{"compound": "Y2AlSi2", "space_group": "Immm", "system": "(100) surface plane, t_film = 4.1 Å", "method": "GGA-PBEsol", "mean distance to the nearest neighbour [Å]": 2.653, "distance between the film's outermost nuclei [Å]": 2.667, "shortest distance between two atoms [Å]": 2.442}
{"compound": "Ga3AlPAs3", "space_group": "P1", "system": "Si on the Al site, site fraction 1/4", "method": "GGA-PBE", "remark": "doubtful", "substitution energy [eV]": 1.5}
{"compound": "HfRu2IrO8", "space_group": "Pmmm", "system": "neutral O vacancy (next to 3 Ru), periodic cell with 24 atoms", "method": "GGA-PBE", "density of states within about 0.4 eV of the Fermi level [states/eV per atom]": 0.572}
{"compound": "HfSn2S5Se", "space_group": "Cm", "system": "two-dimensional crystal, 2-layer", "method": "r²SCAN+D3(BJ)", "remark": "doubtful", "ionization potential [eV]": 6.7}